clean Si(111)-2×2 with adatoms, reaction Al(CH3)3(g) → Al(CH3)2* + CH3* (dissociative adsorption; Al(CH3)2 goes to the Si rest atom and CH3 to the Si adatom) at an adatom and the nearest rest atom (bare Si and bare Si), 1.54 nm² cell by r2SCAN+rVV10 => length of the new Al-Si bond in the product 2.46 Å, length of the new C-Si bond in the product 1.88 Å
β-Si3N4(0001) terminated with 6.0 NH2 and 6.0 NH groups per nm², reaction N-H* + Cu(hfac)(vtms) → N-Cu(vtms)* + Hhfac (first ligand exchange; vtms = vinyltrimethylsilane), 1.50 nm² surface cell by HSE06-D3(BJ)//r2SCAN+rVV10 (remark: not checked against measurements) => adsorption energy before reaction (negative if bound) -1.38 eV, reaction energy (from the separated reactants to the separated products) 1.11 eV, reaction energy (from the separated reactants to the separated products, at the best site found) 0.75 eV, reaction energy (from the separated reactants to the adsorbed products, before desorption) 0.56 eV, desorption energy of the gaseous product 0.56 eV
H2 adsorbed on Ir(211) precovered with 14.6 F per nm², 1.09 nm² cell by rev-vdW-DF2 (remark: this method missed its lab check on clean surfaces; the layer has a lower arrangement that the search missed) => adsorption energy (negative if bound) -0.06 eV
Ge(110) terminated with 1 ML H (one per top Ge atom) and loaded with 2.2 HCl/nm², surface unit cell of 1.36 nm² by r2SCAN+rVV10 (remark: a rebuilt layer, which a real surface needn't reach) => mean Bader charge before the modification (surface Ge bonded to 1 Cl of the added atoms) 0.31 e, mean Bader charge after the modification (surface Ge bonded to 1 Cl of the added atoms) 0.44 e, mean length of the intact back bonds to Ge before the modification (surface Ge bonded to 1 Cl of the added atoms) 2.433 Å, mean length of the intact back bonds to Ge after the modification (surface Ge bonded to 1 Cl of the added atoms) 2.433 Å
gaseous Ni(PF3)2, name: bis(trifluorophosphine)nickel by binary-encounter-Bethe (BEB) theory on G0W0 levels//ωB97X-D3(BJ) (remark: not checked against measurements) => peak total electron-impact ionization cross section 16.7 Å², electron energy at the peak of the ionization cross section 113 eV
α-quartz SiO2 in P3221, C on O's site next to P on Si's site, net spin 1 μB at charge 0 and 0 μB at charge -1 by DD-r2SCAN (remark: such values missed their lab check) => emission width at 0 K (electron capture at charge 0) 0.69 eV, emission width at 0 K (hole capture at charge -1) 0.70 eV
a single Ti adatom at an A step (with a square microfacet) of Co(0001) by transition-state theory on RPBE (remark: the same calculation in r2SCAN+rVV10 missed its lab check on barriers) => rate per path of hopping on the terrace (25 °C) 5.4e+09 s⁻¹, rate per path of hopping on the terrace (100 °C) 1.9e+10 s⁻¹, rate per path of hopping on the terrace (250 °C) 7.6e+10 s⁻¹
w-aluminum nitride, Cl at an interstitial site by DFT (r2SCAN) (remark: this charge state isn't settled) => Bader charge of the Cl atom (defect charge +2) -0.18 e